| Crystal | Symmetry | Case | Method | Remark | Result |
|---|---|---|---|---|---|
| MnCu2SiTe4 | I-42m, no. 121 | 4 GPa | DFT (PBEsol) | - | magnetization M 0.59 μB per atom |
| BaSrTi2O6 | I4mm | +2.4% biaxial strain in the (001) plane | DFT (PBE) | - | elastic strain energy 12.49 meV atom⁻¹; average in-plane stress (σ_xx + σ_yy)/2 (tensile > 0) 6.261 GPa |
| FeNiO2 | C2/m | - | DFT (PBE) | doubtful: it includes the strain energy of another functional's geometry | enthalpy of formation -0.83 eV per atom |
| KBiZr2O6 | Pmm2 | - | SevenNet-0 (machine-learned potential) | - | atomic volume 15.1 A^3/atom |
| Ti2PbBaO6 | Pmm2, no. 25 | sheared by +1.5% between the [001] and [010] axes | SCAN | - | calculated band-gap energy 2.43 eV |
| LuScTi2O7 | C2/c | - | DFT (PBEsol) | - | atomic volume 13.5 A^3/atom |
| BAl3As4 | Amm2, no. 38 | - | DFT (PBEsol) | - | atomic volume 20.5 A^3/atom |
| PtVSe2Te2 | P2/m, no. 10 | - | HSEsol | - | calculated band-gap energy 0.00 eV |
| Ru2LuSi2 | I4/mmm, no. 139 | lattice fixed to that of LaRu2Si2 | DFT (PBEsol) | - | frequency of the lowest Γ-point optical mode (negative values denote imaginary frequencies) 77.86 cm^-1 |
| SnWO5 | Pmn21 | - | PET-OMAD-S (machine-learned potential) | - | atomic volume 14.0 A^3/atom |
| In2S3 | Cc | - | r2SCAN meta-GGA | - | orientationally averaged effective hole mass (harmonic average) 0.805 m0 |
| ordered Cd0.6Hg0.4Te | R3m, no. 160 | - | DFT (PBE) | - | G_Hill 12.60 GPa; Young's modulus (Voigt–Reuss–Hill average) 33.72 GPa; C11 55.23 GPa; C12 26.54 GPa; C13 22.61 GPa; C33 57.94 GPa |
| Ni6PtFe | P4/mmm, no. 123 | -1.5% uniaxial strain parallel to [001] | DFT (PBE) | - | lattice parameter a 3.626 Å; lattice parameter c 7.067 Å; crystal density 10.78 g/cm³; mean nearest-neighbour distance 2.499 Å; minimum first-shell distance around Fe 2.478 Å; largest Fe–ligand distance in the first coordination shell 2.564 Å |
| MnInCl3 | R3m, no. 160 | - | DFT (PBEsol) | not the ground state | magnetization M 1.00 μB per atom |
| ZnMg2O3 | I4/mmm, no. 139 | -0.8% uniaxial strain parallel to [100] | DFT (PBEsol) | - | atomic volume 9.4 A^3/atom |
| Sn3HfO8 | Pmmm, no. 47 | - | DFT (PBEsol) | - | atomic volume 10.9 A^3/atom |